compound, symmetry, system, functional, remark, result
Al3Pt2, #164, Pt excess of 0.2 at.%, PBEsol + dilute-defect thermodynamics, the same calculation in r2SCAN missed its lab check on diffusion in compounds, "effective E_a of diffusion by the Al vacancy mechanism at 300 °C, basal plane, sum of formation and migration energies 2.12 eV; effective E_a of diffusion by the Pt vacancy mechanism at 300 °C, basal plane, sum of formation and migration energies 5.26 eV; apparent basal-plane diffusion activation energy at 300 °C, Pt antisite–vacancy complex mechanism, formation plus migration 2.51 eV; E_a,eff(Al_i, basal, 300 °C), formation + migration 3.05 eV; E_a,eff(Pt_i, basal, 300 °C), formation + migration 2.19 eV"
Al5Mo, R-3c, 0.2 at.% excess Al, PBEsol + dilute-defect thermodynamics, the same calculation in r2SCAN missed its lab check on diffusion in compounds, "effective E_a of diffusion by the Al vacancy mechanism at 300 °C, basal plane, sum of formation and migration energies 1.52 eV; apparent basal-plane diffusion activation energy at 300 °C, Al antisite–vacancy complex mechanism, formation plus migration 4.11 eV; apparent basal-plane diffusion activation energy at 300 °C, Mo antisite–vacancy complex mechanism, formation plus migration 5.75 eV; E_a,eff(Al_i, basal, 300 °C), formation + migration 4.59 eV"